Computed values

formula & symmetry & case & theory & remark & result \\
\hline
TaNbSn & I4mm & - & HSE06 & doubtful: it includes the strain energy of another functional's geometry & energy of formation -0.18 eV per atom \\
SrCaScAgTe$_4$ & P2/m & - & MN15-L & - & mean electron mass 0.43 electron masses \\
TaNb2Mn3 & P4/mmm & (110) surface, 6.4 Å film & HSE06 & - & net moment 0.80 μB per atom \\
MgInF5 & C2/c & Tl substituting for In, 1 in 4 & HSE06 & - & lattice constant a 8.734 Å; lattice constant b 6.412 Å; lattice constant c 7.372 Å; mean distance from the doped site to its 7 nearest neighbours 2.244 Å; change in volume per atom 1.427 % \\